{"formula": "CAS2", "sg": "#147", "xc": "DFT (PBEsol)", "one-third of the trace of the high-frequency dielectric tensor": 2.690, "orientationally averaged refractive index in the long-wavelength limit": 1.640, "ne − no": 0.008, "lab value": "CaAl2Si2O8 (anorthite, P-1): refractive index 1.584 (at 589 nm, single listed index), size of the birefringence 0.013 (single crystal, at 589 nm)"}
{"formula": "In₂Al₃GaP₆", "sg": "#1", "xc": "DFT (PBEsol)", "one-third of the trace of the high-frequency dielectric tensor": 9.529, "orientationally averaged refractive index in the long-wavelength limit": 3.087}
{"formula": "calcium dibromide", "sg": "#225", "xc": "r²SCAN+D3(BJ)-ATM", "one-third of the trace of the high-frequency dielectric tensor": 3.370, "orientationally averaged refractive index in the long-wavelength limit": 1.836, "ne − no": 0.000}
{"formula": "LaScInN₃", "sg": "#10", "xc": "DFT (PBEsol)", "remark": "doubtful", "one-third of the trace of the high-frequency dielectric tensor": 11.05, "orientationally averaged refractive index in the long-wavelength limit": 3.324}
{"formula": "Ag₄Ta₂AsPO₁₂", "sg": "#1", "xc": "r2SCAN meta-GGA", "one-third of the trace of the high-frequency dielectric tensor": 3.899, "orientationally averaged refractive index in the long-wavelength limit": 1.974}
{"formula": "TiGeO₄", "sg": "#88", "xc": "r2SCAN meta-GGA", "one-third of the trace of the high-frequency dielectric tensor": 5.911, "orientationally averaged refractive index in the long-wavelength limit": 2.431, "ne − no": -0.114}
{"formula": "ScTlSnBr₆", "sg": "#149", "case": "-1.5% uniaxial strain along [1-100]", "xc": "r2SCAN meta-GGA", "one-third of the trace of the high-frequency dielectric tensor": 4.140, "orientationally averaged refractive index in the long-wavelength limit": 2.035}
{"formula": "SrZnPtO₄", "sg": "#10", "xc": "r²SCAN+D3(BJ)", "one-third of the trace of the high-frequency dielectric tensor": 4.447, "orientationally averaged refractive index in the long-wavelength limit": 2.109}
{"formula": "SbAsN₆", "sg": "#146", "case": "+0.5% uniaxial strain along [11-20]", "xc": "EV93", "remark": "doubtful", "one-third of the trace of the high-frequency dielectric tensor": 9.123, "orientationally averaged refractive index in the long-wavelength limit": 3.020}
{"formula": "Mg₂CdO₃", "sg": "#164", "xc": "r2SCAN meta-GGA", "one-third of the trace of the high-frequency dielectric tensor": 3.776, "orientationally averaged refractive index in the long-wavelength limit": 1.943, "ne − no": 0.018}
{"formula": "Sr₂AuBiO₆", "sg": "#12", "case": "+0.8% biaxial strain in the (010) plane", "xc": "r²SCAN+D3(BJ)-ATM", "one-third of the trace of the high-frequency dielectric tensor": 4.951, "orientationally averaged refractive index in the long-wavelength limit": 2.225}
{"formula": "Li₂Ag₂SeS", "sg": "#6", "xc": "r²SCAN+D3(BJ)", "remark": "doubtful", "one-third of the trace of the high-frequency dielectric tensor": 5.933, "orientationally averaged refractive index in the long-wavelength limit": 2.436}